First-principles data

CdZn2BiSb (space group P-3m1), -1.5% biaxial strain in the (0001) plane / DFT-HSE06 / density of states within about 0.2 eV of the Fermi level: 0.239 states/eV per atom
As1 Bi1 La2 (space group P4/mmm), lattice parameters set to Y2AsBi values / LDA (VWN)+SOC / density of states within about 0.2 eV of the Fermi level: 0.124 states/eV per atom
1T-SiTe2, uniaxially strained by -2.4% along [1-100] / HISS (remark: doubtful: the k-mesh, or the interpolation on it, may be too coarse) / density of states within about 0.2 eV of the Fermi level: 0.291 states/eV per atom / mean Fermi velocity: 5.344 10⁵ m/s
N1 Pt1 V3 (space group Pm-3m) / WC / density of states within about 0.2 eV of the Fermi level: 0.913 states/eV per atom